Calculated properties

| Formula | Space group | System | Theory | Lattice constant c [Å] | Density [g/cm³] | Mean distance to the nearest neighbour [Å] | Shortest distance from Ta to its first shell of neighbours [Å] | Longest distance from Ta to its first shell of neighbours [Å] | Strain normal to the (11-20) plane [%] |
|---|---|---|---|---|---|---|---|---|---|
| NbTaLi2O6 | R-3 | -1.5% (11-20) biaxial strain | PBE | 13.64 | 5.998 | 1.976 | 1.984 | 1.997 | 0.856 |